DFT results

crystal	system	functional	remark	U_eff (q = 0) [eV]
V_Si near the Si2N2O/Si(001) interface	0.9 Å into the Si from interface 2, at a site bonded to 1 N + 1 O + 2 Si	HISS	one site in one model; the carrier is trapped on other atoms nearby; a broken-symmetry spin state; the same calculation in HSE06 missed its lab check	0.83